First-principles data

When the (100) surface of Ga2PAs (space group Pmn21) (4.0 Å film) is calculated with MS2, the computed minimum direct band gap is 2.108 eV. Experiment gives GaP0.5As0.5 (alloy, F-43m) a smallest direct gap of 2.04 eV (polycrystal, 1e+17 carriers per cm³, 300 K, electroreflectance).
We ran r²SCAN on the ordered Si0.5Ge0.5 (11-20) surface (space group No. 187) (film thickness: 9.8 Å, termination: H) and found that its surface energy γ relative to the bulk crystal and gas-phase H2 is 0.241 J/m^2.
We ran PBEsol on the MnP-type palladium monogermanide (010) surface (space group No. 62) (3.6 Å slab) and found that its vacuum work function is 4.78 eV.
When AgTlSn2P4 (space group C2) is calculated with PBEsol, the lattice parameter a is 8.310 angstrom, the length of lattice vector b is 11.55 angstrom, the cell parameter along the c axis is 5.876 angstrom, the density is 5.607 g/cm^3, the mean nearest-neighbor separation is 2.490 angstrom and the average distance d_avg from Ag to the 4 nearest atoms is 2.450 angstrom.
We ran PBEsol on the point defect Va_{Sn}^{×} (next to 4 Ge) in ordered Sn0.5Ge0.5 (space group No. 156) (supercell of 32 atoms) and found that its electronic density of states near the Fermi level (within about 0.4 eV) is 0.272 states/eV per atom.
We ran PBEsol on the point defect Va_{Si}^{×} in inverse Heusler Mn2RuSi (supercell of 32 atoms) (remark: doubtful) and found that its electronic density of states near the Fermi level (within about 0.4 eV) is 0.623 states/eV per atom, its spin polarization near the Fermi level is 75.68 %, its total spin magnetic moment of the cell is 12.34 Bohr magnetons and its maximum site-projected spin moment is 2.791 Bohr magnetons.
When a (11-20)-oriented surface of GaAl2Sb3 (gallium aluminum antimonide) (space group No. 156) (4.4 Å slab) is calculated with PBEsol (remark: doubtful: it includes the strain energy of another functional's geometry), the E_surf is 0.53 J/m^2.
We ran PBE on the point defect Nb_{W} in W (tungsten) (substitution level 1/32) and found that its electronic density of states near the Fermi level (within about 0.4 eV) is 0.447 states/eV per atom.
We ran HSE06 on Cd2ZnHgSSe3 (space group No. 6) and found that its computed band gap is 1.27 eV.
We ran PBEsol on a (0001)-oriented surface of Fe3Co2 intermetallic (space group No. 166) (12.3 Å slab) (remark: doubtful: it includes the strain energy of another functional's geometry) and found that its E_surf is 2.91 J/m^2.
We ran PBE on Ca4Ti2SiGeO12 (space group No. 139) (remark: doubtful: it includes the strain energy of another functional's geometry) and found that its mixing enthalpy with respect to P4/mmm Ca2TiSiO6 and P4/mmm Ca2TiGeO6 is -2.832 meV atom⁻¹.
When ordered In0.25Al0.75 (space group No. 47) is calculated with PBE, the electronic density of states near the Fermi level (within about 0.2 eV) is 0.418 states/eV per atom.
When a thin (100)-oriented layer of LaCoSi (lanthanum cobalt silicide) (~8 Å thick, indexed on the ordered crystal's axes) is calculated with r²SCAN, the electronic density of states near the Fermi level (within about 0.2 eV) is 0.475 states/eV per atom.
When the point defect Va_{Li}^{×} (site 1 of 2) in Li3PS2Se2 (space group No. 5) (supercell of 32 atoms) is calculated with PBEsol, the total spin magnetic moment of the cell is 1 Bohr magnetons and the maximum site-projected spin moment is 0.171 Bohr magnetons.
We ran PBEsol on SnPbSi2S6 (space group No. 146) (remark: doubtful: the cell and its end members may not have kept one structure) and found that its mixing enthalpy with respect to R3c PbSiS3 and R3c SnSiS3 is 0.853 meV atom⁻¹.
We ran r²SCAN+rVV10 on the point defect Mg_{Si} (next to 2 Ge and 2 Si) in GeSi5 (space group No. 44) (substitution level 1/25) (remark: doubtful: the moment doesn't fit the electron count, so bands are partly filled on this k-mesh) and found that its total spin magnetic moment of the cell is 0.733 Bohr magnetons and its maximum site-projected spin moment is 0.107 Bohr magnetons.
When a (100)-oriented surface of In2GaP3 (indium gallium phosphide) (space group No. 44) (8.1 Å slab) is calculated with PBEsol, the E_surf is 0.70 J/m^2.
When a substitutional boron impurity at the zinc site in trigonal magnesium zinc oxide (Mg₂ZnO₃) (space group P3̄m1) (1 in 4) is calculated with PBE, the computed widest band gap in the vicinity of the Fermi level is 2.599 eV and the computed energy gap between occupied and unoccupied states is 0.000 eV.
When a (11-20)-oriented surface of BiSb (bismuth antimonide) (space group No. 160) (8.9 Å slab) is calculated with WC (remark: doubtful: it includes the strain energy of another functional's geometry), the E_surf is 0.37 J/m^2.
When the point defect Va_{Al}^{×} in ordered Sc0.75Al0.25N (space group No. 166) (supercell of 32 atoms) is calculated with PBEsol, the average outward relaxation of the first-neighbor shell around the defect is 0.120 angstrom and the maximum host-atom displacement is 0.122 angstrom.
We ran HSE06 on a (110)-oriented surface of ZrNF (zirconium nitride fluoride) (space group No. 216) (7.3 Å slab) and found that its computed band gap is 4.44 eV.
When the (100) surface of SnSiO4 (space group P-421m) (8.9 Å film) is calculated with PET-MAD-S 1.6 (machine-learned potential), the E_surf is 1.08 J/m^2.
When B substituting for C in CsCNS (space group Pnma) (25% B) is calculated with SCAN, the total spin magnetic moment of the cell is 1 Bohr magnetons and the maximum site-projected spin moment is 0.459 Bohr magnetons.
We ran MACE-MPA-0+D3(BJ) (machine-learned potential) on K5Ca2P3 (potassium calcium phosphide) (space group No. 139) and found that its c44 is 16.21 GPa, its Poisson's ratio (Voigt–Reuss–Hill average) is 0.235, its polycrystalline P-wave velocity is 4.893 km/s, its polycrystalline transverse sound velocity is 2.879 km/s and its Debye characteristic temperature from elastic data is 308.8 K.